Simulation summary

- calcium hafnium bismuth oxide Ca2HfBiO6 (P21/c): r2SCAN density of states within about 0.4 eV of the Fermi level 0.219 states/eV per atom
- MgRu4Ga3 intermetallic (R-3m): r2SCAN density 9.581 g/cm³, mean distance to the nearest neighbour 2.568 Å, lattice constant a 4.275 Å, lattice constant c 20.95 Å, mean distance from the Ru site to its first shell of neighbours 2.717 Å
- Zr3Rh intermetallic (Pm-3n): LDA volume 19 Å³/atom
- ZrP2O6Cl2 (P-3m1): SevenNet-0+D3(BJ) (machine-learned potential) energy of formation -2.3 eV/atom
- strontium magnesium fluoride SrMgF4 (I41/a): SevenNet-l3i5 (machine-learned potential) (remark: without LO-TO splitting) top optical phonon 491 cm-1
- Y3Sb2Se (Immm): PBEsol volume 27 Å³/atom
- Ga2Al3N5 (Imm2): AM05 (remark: doubtful) mean electron mass 0.37 m_e
- MnAl12 intermetallic (Im-3), at 5 GPa: r2SCAN lattice constant a 7.295 Å, density 3.240 g/cm³, mean distance to the nearest neighbour 2.607 Å, shortest distance from Al to its first shell of neighbours 2.607 Å, longest distance from Al to its first shell of neighbours 2.828 Å, change in volume -4.447 %; vs measured: MnAl12 (1/0 cubic approximant, Im-3) at ambient pressure: a = 7.5 Å
- La4Ni6Au2SiGe7 (I-42m), -1% biaxial strain in the (001) plane: r2SCAN density of states within about 0.4 eV of the Fermi level 0.525 states/eV per atom, energy relative to the unstrained cell 1.893 meV/atom, mean in-plane stress, positive in tension -1.629 GPa
- PtLaPO (P4/nmm): r2SCAN volume 18 Å³/atom
- Rb2Ge3Te5 (C2/m): HSE06 volume 37 Å³/atom
- LaLu2Ni4Zn2 intermetallic (C2/m): MACE-MPA-0 (machine-learned potential) lowest optical phonon at the zone centre (negative if imaginary) 64.01 cm⁻¹